DFT results

crystal  space group  theory  V/N [Å³/atom]
titanium nickel boride (Ti2NiB3)  P-3m1, #164  DFT-r2SCAN  9.8
RuSiO5  P4/nmm, #129  r2SCAN+rVV10  11.1
copper fluoride (CuF)  P3121, #152  DFT-r2SCAN  13.2
Fe7Ge  Fm-3m  r2SCAN+rVV10  12.0
CeThO4  R-3m  DFT-r2SCAN  14.0
protactinium chromium silicide (Pa2CrSi2)  C2/c, #15  DFT-r2SCAN  19.6
strontium titanium niobium nitride (SrTiNb2N5)  C2/m, #12  DFT-r2SCAN  13.2
osmium platinum boride (Os6PtB7)  P-6m2, #187  DFT-r2SCAN  10.5